Calculated properties

1. tetragonal yttrium disilicide: MN12-SX calculated band gap 0.00 eV [lab value: YSi2 (phase not stated): band gap 0 eV (metallic, no gap)]
2. Zr3Pt2NiGe3 (P3m1), +1% biaxial strain in the (11-20) plane, other dimensions held: HSE06 mean distance to the nearest neighbour 2.600 Å, shortest distance from Pt to its first shell of neighbours 2.642 Å, longest distance from Pt to its first shell of neighbours 2.710 Å